When a Ga atom (bonded to 4 O; to 5 O without the defect; 2.36 Å from the defect) at an O vacancy (charge +2; the missing O was bonded to 2 Ga and 1 Zn; nearest metals Ga at 2.1 Å, Ga at 2.4 Å, Ga at 2.8 Å, Ga at 3.0 Å and Zn at 3.2 Å) in amorphous mixed oxide of indium, gallium and zinc in the atomic proportions 1:4:1 is calculated with HSE06 on r²SCAN geometries (remark: such values missed their lab check; a learned potential made the glass), the quadrupole coupling C_Q of ⁷¹Ga is 22.4 MHz.